[HSE] wurtzite GaN, Fe–Li defect pair (Fe_Ga–Li_i), charge 0, spin 2, about Cs symmetry, nucleus: N with 1 Li at 1.89 Å, 3 Ga at 1.93 to 1.97 Å and 1 Fe at 2.15 Å, 2.15 Å from the atom with the most spin, mean of 2 alike: p-orbital spin population in the atom's PAW sphere = 0.024 electrons
[HSE] HfSiO4 [I41/amd], Co on Hf's site, charge 0, spin 5/2, about Cs symmetry, nucleus: O with 1 Si at 1.63 Å, 1 Co at 2.08 Å and 1 Hf at 2.25 Å, 2.08 Å from the atom with the most spin, mean of 2 alike: p-orbital spin population in the atom's PAW sphere = 0.087 electrons